Computed values

formula; system; functional; remark; Wiberg bond order between the central Ge and the leaving H; partial charge on the central Ge from IAO population analysis [e]; IAO charge on the leaving H [e]
transition state in the aqueous oxidation of the Ge-H bond of Ge(GeH3)F2-H (a cluster model of germanium) by peracetic acid; "3 further explicit waters, etchant at 1 mol/L, one-step oxidation; at this point: 2 Ge-O bonds form, H-O forms, Ge-H breaks, O-O breaks and 2 H transfers"; ωB97M-V/SMD//B3LYP-D4; probably too high, as this functional overestimates saddles with a long O-O bond; 0.59; 1.16; 0.03